## reaction Ni(tmeda)Cl2(g) + 1/5 (CH3)3CNH2(g) → Ni(s) + 4/5 tmeda(g) + 7/10 C2H4(g) + 3/5 HCN(g) + 2 HCl(g), tmeda: tetramethylethylenediamine
optB88-vdW//rev-vdW-DF2 results
remark: this method missed its lab check, putting depositions too far uphill
reaction energy (electronic): 2.65 eV
Gibbs free energy of reaction at 200 °C and 1 bar partial pressure of each gas: 0.01 eV
Gibbs free energy of reaction at 300 °C and 1 bar partial pressure of each gas: -0.45 eV
Gibbs free energy of reaction at 400 °C and 1 bar partial pressure of each gas: -0.92 eV

## the reaction Ir(C2H4)2Cp(g) + 9/16 N2H4(g) → Ir(s) + 7/8 CpH(g) + 7/4 C2H4(g) + 9/8 HCN(g) + 15/16 H2(g)
optB88-vdW//rev-vdW-DF2 results
remark: this method missed its lab check, putting depositions too far uphill
reaction energy (electronic): 0.95 eV
Gibbs free energy of reaction at 200 °C and 1 bar partial pressure of each gas: -1.72 eV
Gibbs free energy of reaction at 300 °C and 1 bar partial pressure of each gas: -2.19 eV
Gibbs free energy of reaction at 400 °C and 1 bar partial pressure of each gas: -2.66 eV

## the reaction 5 Ti(CH3)Cl3(g) + 21/2 SiH3CH3(g) → Ti5Si3(s) + 15/2 SiH2Cl2(g) + 1/2 H2(g) + 31/2 CH4(g)
RPBE//rev-vdW-DF2 results
remark: this method missed its lab check, putting depositions too far uphill
reaction energy (electronic): -6.01 eV
Gibbs free energy of reaction at 200 °C and 1 bar partial pressure of each gas: -8.32 eV
Gibbs free energy of reaction at 300 °C and 1 bar partial pressure of each gas: -8.99 eV
Gibbs free energy of reaction at 400 °C and 1 bar partial pressure of each gas: -9.63 eV

## reaction Ti(C6H6)2(g) → TiC(s) + 8 C(s) + 3 CH4(g)
RPBE//rev-vdW-DF2 results
remark: this method missed its lab check, putting depositions too far uphill
reaction energy (electronic): -4.52 eV
Gibbs free energy of reaction at 200 °C and 1 bar partial pressure of each gas: -5.66 eV
Gibbs free energy of reaction at 300 °C and 1 bar partial pressure of each gas: -5.88 eV
Gibbs free energy of reaction at 400 °C and 1 bar partial pressure of each gas: -6.07 eV

## reaction 11/2 Al(N(CH3)2)3(g) + Ni(CH2CHCH2)Cp(g) → NiAl3(s) + 5/2 AlCp(g) + 12 CH3NCH2(g) + 9/2 HCN(g) + 16 H2(g)
RPBE//rev-vdW-DF2 results
remark: this method missed its lab check, putting depositions too far uphill
reaction energy (electronic): 24.56 eV
Gibbs free energy of reaction at 200 °C and 1 bar partial pressure of each gas: 0.56 eV
Gibbs free energy of reaction at 300 °C and 1 bar partial pressure of each gas: -3.50 eV
Gibbs free energy of reaction at 400 °C and 1 bar partial pressure of each gas: -7.58 eV

## reaction Ti(CH3)Cl3(g) + 2/3 Si3H8(g) → TiSi2(s) + 2/3 H2(g) + CH4(g) + 3 HCl(g)
r2SCAN+rVV10//rev-vdW-DF2 results
remark: this method missed its lab check, putting depositions too far uphill
reaction energy (electronic): 1.00 eV
Gibbs free energy of reaction at 200 °C and 1 bar partial pressure of each gas: -0.41 eV
Gibbs free energy of reaction at 300 °C and 1 bar partial pressure of each gas: -0.70 eV
Gibbs free energy of reaction at 400 °C and 1 bar partial pressure of each gas: -0.99 eV

## reaction ZrCp2Cl2(g) + 2 SiH4(g) → ZrSi2(s) + 2 CpH(g) + 2 H2(g) + 2 HCl(g)
rev-vdW-DF2 results
remark: this method missed its lab check, putting depositions too far uphill
reaction energy (electronic): 3.02 eV
Gibbs free energy of reaction at 200 °C and 1 bar partial pressure of each gas: 1.10 eV
Gibbs free energy of reaction at 300 °C and 1 bar partial pressure of each gas: 0.71 eV
Gibbs free energy of reaction at 400 °C and 1 bar partial pressure of each gas: 0.32 eV

## reaction Hf(CH3O)(MeCp)2(CH3)(g) + 2 SiH4(g) → HfSi2(s) + cyclo[C(CH2)CHCHCHCH](g) + 7/2 C2H2(g) + CO(g) + 15/2 H2(g)
rev-vdW-DF2 results
remark: this method missed its lab check, putting depositions too far uphill
reaction energy (electronic): 12.94 eV
Gibbs free energy of reaction at 200 °C and 1 bar partial pressure of each gas: 5.23 eV
Gibbs free energy of reaction at 300 °C and 1 bar partial pressure of each gas: 3.88 eV
Gibbs free energy of reaction at 400 °C and 1 bar partial pressure of each gas: 2.51 eV

## reaction Ni(Me-amd)2(g) + 2 Al(CH3)3(g) → NiAl(s) + Al(Me-amd)(CH3)2(g) + CH3NC(CH3)NCH2(g) + 1/2 H2(g) + 4 CH3(g), Me-amd: N,N'-dimethylacetamidinate
r2SCAN+rVV10//rev-vdW-DF2 results
remark: this method missed its lab check, putting depositions too far uphill
reaction energy (electronic): 4.17 eV
Gibbs free energy of reaction at 200 °C and 1 bar partial pressure of each gas: 1.49 eV
Gibbs free energy of reaction at 300 °C and 1 bar partial pressure of each gas: 1.02 eV
Gibbs free energy of reaction at 400 °C and 1 bar partial pressure of each gas: 0.56 eV

## reaction Pt(CH3)2(cod)(g) + 10 H2O(g) → Pt(s) + 10 CO(g) + 19 H2(g), cod: 1,5-cyclooctadiene
optB88-vdW//rev-vdW-DF2 results
remark: this method missed its lab check, putting depositions too far uphill
reaction energy (electronic): 16.45 eV
Gibbs free energy of reaction at 200 °C and 1 bar partial pressure of each gas: 1.12 eV
Gibbs free energy of reaction at 300 °C and 1 bar partial pressure of each gas: -1.23 eV
Gibbs free energy of reaction at 400 °C and 1 bar partial pressure of each gas: -3.63 eV

## reaction Rh(MeCp)(chd)(g) + 3/2 O3(g) → Rh(s) + cyclo[C(CH2)CHCHCHCH](g) + C6H6(g) + 3/2 O2(g) + 3/2 H2O(g), chd: 1,3-cyclohexadiene
optB88-vdW//rev-vdW-DF2 results
remark: this method missed its lab check, putting depositions too far uphill
reaction energy (electronic): -4.67 eV
Gibbs free energy of reaction at 200 °C and 1 bar partial pressure of each gas: -6.60 eV
Gibbs free energy of reaction at 300 °C and 1 bar partial pressure of each gas: -6.99 eV
Gibbs free energy of reaction at 400 °C and 1 bar partial pressure of each gas: -7.37 eV

## the reaction WOF4(g) + 3/2 N2H4(g) → W(s) + 3/2 N2(g) + H2O(g) + 4 HF(g)
r2SCAN+rVV10//rev-vdW-DF2 results
remark: this method missed its lab check, putting depositions too far uphill
reaction energy (electronic): 1.99 eV
Gibbs free energy of reaction at 200 °C and 1 bar partial pressure of each gas: -0.93 eV
Gibbs free energy of reaction at 300 °C and 1 bar partial pressure of each gas: -1.47 eV
Gibbs free energy of reaction at 400 °C and 1 bar partial pressure of each gas: -2.03 eV

## reaction Co(iPr-dad)2(g) + 2 SiH4(g) → CoSi2(s) + 6 C2H4(g) + 4 HCN(g) + 6 H2(g), iPr-dad: 1,4-diisopropyl-1,4-diazabutadiene
rev-vdW-DF2 results
remark: this method missed its lab check, putting depositions too far uphill
reaction energy (electronic): 9.15 eV
Gibbs free energy of reaction at 200 °C and 1 bar partial pressure of each gas: -1.47 eV
Gibbs free energy of reaction at 300 °C and 1 bar partial pressure of each gas: -3.39 eV
Gibbs free energy of reaction at 400 °C and 1 bar partial pressure of each gas: -5.32 eV

## reaction 1/2 [ScBr3]2(g) + 15/2 SiH2I2(g) → ScSi(s) + 5 SiHI3(g) + 3/2 SiBr2(g) + 5 H2(g)
optB88-vdW//rev-vdW-DF2 results
remark: this method missed its lab check, putting depositions too far uphill
reaction energy (electronic): 3.26 eV
Gibbs free energy of reaction at 200 °C and 1 bar partial pressure of each gas: 1.38 eV
Gibbs free energy of reaction at 300 °C and 1 bar partial pressure of each gas: 1.03 eV
Gibbs free energy of reaction at 400 °C and 1 bar partial pressure of each gas: 0.67 eV

## the reaction Cu(hfac)(cod)(g) + 1/2 H2(g) → Cu(s) + Hhfac(g) + cod(g), Hhfac: hexafluoroacetylacetone (enol), cod: 1,5-cyclooctadiene, hfac: hexafluoroacetylacetonate
optB88-vdW//rev-vdW-DF2 results
remark: this method missed its lab check, putting depositions too far uphill
reaction energy (electronic): 0.11 eV
Gibbs free energy of reaction at 200 °C and 1 bar partial pressure of each gas: -0.37 eV
Gibbs free energy of reaction at 300 °C and 1 bar partial pressure of each gas: -0.48 eV
Gibbs free energy of reaction at 400 °C and 1 bar partial pressure of each gas: -0.58 eV

## reaction Mo(C6H6)2(g) → Mo(s) + C6H6(g) + 3 C2H2(g)
RPBE//rev-vdW-DF2 results
remark: this method missed its lab check, putting depositions too far uphill
reaction energy (electronic): 4.78 eV
Gibbs free energy of reaction at 200 °C and 1 bar partial pressure of each gas: 1.99 eV
Gibbs free energy of reaction at 300 °C and 1 bar partial pressure of each gas: 1.47 eV
Gibbs free energy of reaction at 400 °C and 1 bar partial pressure of each gas: 0.94 eV

## the reaction Hf(CH3)2Cp2(g) + 2 SiH2I2(g) → HfSi(s) + 2 CpH(g) + SiI4(g) + 1/2 C2H4(g) + H2(g) + CH4(g)
optB88-vdW//rev-vdW-DF2 results
remark: this method missed its lab check, putting depositions too far uphill
reaction energy (electronic): 0.69 eV
Gibbs free energy of reaction at 200 °C and 1 bar partial pressure of each gas: -0.70 eV
Gibbs free energy of reaction at 300 °C and 1 bar partial pressure of each gas: -0.99 eV
Gibbs free energy of reaction at 400 °C and 1 bar partial pressure of each gas: -1.28 eV

## reaction 3/2 [Cu(iPr-amd)]2(g) + 4 Al(CH3)3(g) → Cu3Al(s) + 3 Al(iPr-amd)(CH3)2(g) + 3 C2H4(g) + 3 H2(g), iPr-amd: N,N'-diisopropylacetamidinate
r2SCAN+rVV10//rev-vdW-DF2 results
remark: this method missed its lab check, putting depositions too far uphill
reaction energy (electronic): -4.02 eV
Gibbs free energy of reaction at 200 °C and 1 bar partial pressure of each gas: -6.03 eV
Gibbs free energy of reaction at 300 °C and 1 bar partial pressure of each gas: -6.37 eV
Gibbs free energy of reaction at 400 °C and 1 bar partial pressure of each gas: -6.70 eV

## reaction MoOCl4(g) + 3 SiH3N(CH3)2(g) → MoSi2(s) + SiCl4(g) + 3 CH3NCH2(g) + 5 H2(g) + H2O(g)
RPBE//rev-vdW-DF2 results
remark: this method missed its lab check, putting depositions too far uphill
reaction energy (electronic): 0.10 eV
Gibbs free energy of reaction at 200 °C and 1 bar partial pressure of each gas: -3.81 eV
Gibbs free energy of reaction at 300 °C and 1 bar partial pressure of each gas: -4.51 eV
Gibbs free energy of reaction at 400 °C and 1 bar partial pressure of each gas: -5.22 eV

## reaction Ru(dmpd)2(g) + 7/9 O3(g) → Ru(s) + 11/6 Hdmpd(g) + 7/6 CO2(g), Hdmpd: 2,4-dimethyl-1,3-pentadiene, dmpd: 2,4-dimethylpentadienyl
optB88-vdW//rev-vdW-DF2 results
remark: this method missed its lab check, putting depositions too far uphill
reaction energy (electronic): -6.75 eV
Gibbs free energy of reaction at 200 °C and 1 bar partial pressure of each gas: -8.00 eV
Gibbs free energy of reaction at 300 °C and 1 bar partial pressure of each gas: -8.26 eV
Gibbs free energy of reaction at 400 °C and 1 bar partial pressure of each gas: -8.52 eV

## reaction 5 ZrSi2(s) + Zr(N(CH3)2)4(g) → 2 ZrSi(s) + 8 SiC(s) + 4 ZrN(s) + 12 H2(g)
optB88-vdW//rev-vdW-DF2 results
remark: this method missed its lab check, putting depositions too far uphill
reaction energy (electronic): -8.98 eV
Gibbs free energy of reaction at 200 °C and 1 bar partial pressure of each gas: -16.73 eV
Gibbs free energy of reaction at 300 °C and 1 bar partial pressure of each gas: -17.80 eV
Gibbs free energy of reaction at 400 °C and 1 bar partial pressure of each gas: -18.90 eV

## reaction Ni(CH2CHCH2)Cp(g) + 3/2 Si2H6(g) → NiSi2(s) + CpH(g) + SiH3CH2CHCH2(g) + 5/2 H2(g)
r2SCAN+rVV10//rev-vdW-DF2 results
remark: this method missed its lab check, putting depositions too far uphill
reaction energy (electronic): -2.36 eV
Gibbs free energy of reaction at 200 °C and 1 bar partial pressure of each gas: -3.41 eV
Gibbs free energy of reaction at 300 °C and 1 bar partial pressure of each gas: -3.62 eV
Gibbs free energy of reaction at 400 °C and 1 bar partial pressure of each gas: -3.83 eV

## the reaction Co(Me-amd)2(g) + 21/10 (CH3)3CNH2(g) → Co(s) + 21/10 CH3C(CH2)NH2(g) + 14/5 CHCNH2(g) + 3/5 N2(g) + 9/2 CH4(g), Me-amd: N,N'-dimethylacetamidinate
RPBE//rev-vdW-DF2 results
remark: this method missed its lab check, putting depositions too far uphill
reaction energy (electronic): 4.10 eV
Gibbs free energy of reaction at 200 °C and 1 bar partial pressure of each gas: -1.62 eV
Gibbs free energy of reaction at 300 °C and 1 bar partial pressure of each gas: -2.68 eV
Gibbs free energy of reaction at 400 °C and 1 bar partial pressure of each gas: -3.73 eV

## reaction Ru(EtCp)2(g) + Al(C2H5)3(g) → RuAl(s) + 7/2 CH3CCH(g) + 19/4 C2H4(g)
r2SCAN+rVV10//rev-vdW-DF2 results
remark: this method missed its lab check, putting depositions too far uphill
reaction energy (electronic): 8.88 eV
Gibbs free energy of reaction at 200 °C and 1 bar partial pressure of each gas: 3.35 eV
Gibbs free energy of reaction at 300 °C and 1 bar partial pressure of each gas: 2.31 eV
Gibbs free energy of reaction at 400 °C and 1 bar partial pressure of each gas: 1.29 eV